{"formula": "Au(100) on a FeAs2(101) substrate, lattice match 2", "xc": "r2SCAN+rVV10", "minimum interfacial distance [Å]": 2.48, "interface dipole potential step ΔV [eV]": 0.143}
{"formula": "P6/mmm LaGa2(0001) on P63/mmc GaSe(0001), fit 2", "xc": "r2SCAN+rVV10", "minimum interfacial distance [Å]": 2.79, "interface dipole potential step ΔV [eV]": -1.01}
{"formula": "TaB2(10-11) on a BaBiO3(10-1) substrate", "xc": "r2SCAN+rVV10", "minimum interfacial distance [Å]": 1.46, "interface dipole potential step ΔV [eV]": 0.378}
{"formula": "RuB2(001) on a LiNbO3(11-20) substrate", "xc": "r2SCAN+rVV10", "minimum interfacial distance [Å]": 1.99}
{"formula": "WC(10-10) on a Ge2As2Te5(0001) substrate", "xc": "r2SCAN+rVV10", "minimum interfacial distance [Å]": 2.21, "interface dipole potential step ΔV [eV]": 1.07}
{"formula": "Ti(10-11) on a CaGe2O5(10-1) substrate", "xc": "r2SCAN+rVV10", "minimum interfacial distance [Å]": 1.88, "interface dipole potential step ΔV [eV]": -1.32}
{"formula": "F-43m InP(110) on I-42d SiO2(100)", "xc": "r2SCAN+rVV10", "minimum interfacial distance [Å]": 1.68}
{"formula": "Pt(111) on a Ca3PN(100) substrate, lattice match 3", "xc": "r2SCAN+rVV10", "minimum interfacial distance [Å]": 2.26, "interface dipole potential step ΔV [eV]": 2.32}